Simulation summary

TaRu3Ge2 in P4/mmm, +1.6% uniaxial strain along [001], other dimensions held by LDA -> DOS near EF (about ±0.2 eV) 0.606 states/eV per atom
CdMg₄Se₅ in R3m by r²SCAN+SOC -> calculated Eg (direct) 2.163 eV